First-principles data

Calculations on C4 Mo4 U1 (space group I4/m) with SevenNet-l3i5 (machine-learned potential) yield a formation energy of -0.26 eV per atom. Calculations on Cu5 Ni1 Sn2 (space group R3m) with hybrid DFT (HSE06) (remark: doubtful: it includes the strain energy of another functional's geometry) yield a formation energy of -0.06 eV per atom. Calculations on Pt12AlSi3 (space group P4/mmm) with MACE-MPA-0 (machine-learned potential) yield a formation energy of -0.43 eV per atom. With DFT (PBEsol), we obtain for C5 Mo1 Si3 Ta1 (space group R3m) a formation energy of 0.12 eV per atom. Calculations on Cd1 Mg3 S6 Zn2 (space group Cm) with hybrid DFT (HSE06) (remark: doubtful: it includes the strain energy of another functional's geometry) yield a formation energy of -1.20 eV per atom. Calculations on Ga3 S1 Se3 (space group R-3m) with DFT (r2SCAN) yield a formation energy of -0.53 eV per atom. Calculations on Mo2 Nb1 Te6 (space group C2/m) with TM (remark: doubtful: it includes the strain energy of another functional's geometry) yield a formation energy of -0.32 eV per atom. With PBE+U, we obtain for Ni1 O4 Rb1 V1 (space group Pnma) a formation energy of -2.01 eV per atom. Calculations on Mg1 Pb2 Se1 Sn3 Te5 (space group Cm) with PET-MAD-S 1.6 (machine-learned potential) yield a formation energy of -0.49 eV per atom. With BEEF-vdW, we obtain for Cu6 Rh1 (space group R-3m) a formation energy of 0.03 eV per atom. Calculations on Cu2 Ta1 (space group Fd-3m) with DFT (r2SCAN) yield a formation energy of 0.16 eV per atom. Calculations on LaMnAl4 (space group Pmma) with DFT (PBEsol) yield a formation energy of -0.36 eV per atom.